Calculated properties

amorphous TiSi2O6, one Xe atom, at one cell's bottleneck, in a ring of 4 Ti, 4 Si and 8 O atoms, centred 1.75 Å from the nearest atom of the undisturbed glass, closest contact Xe to O 2.91 Å, at the transition state by r2SCAN+rVV10 (remark: a learned potential made the glass; bonds of the glass change) -> Bader effective charge of xenon 0.07 e, maximum displacement magnitude among the glass matrix atoms 1.31 angstrom, distortion energy of the glass matrix 1.89 eV